Computed values

r2SCAN+rVV10 with HSE06 band edges run on P63/mmc YSF(10-10) on I4/mmm K2MgH4(001) finished: VBO (YSF relative to K2MgH4) = -1.90 eV, CBO (YSF relative to K2MgH4) = -2.97 eV
r²SCAN run on trigonal Ga5La5O18SiSr (space group P3) finished: average volume per atom = 11.5 Å³/atom